Calculations on Sc<sub>3</sub>Si (space group Pnma, orthorhombic) with r²SCAN yield a silicon electric field gradient (V<sub>zz</sub>) of 1.97 ×10²¹ V/m² and an electric field gradient asymmetry η at the silicon nucleus of 0.79.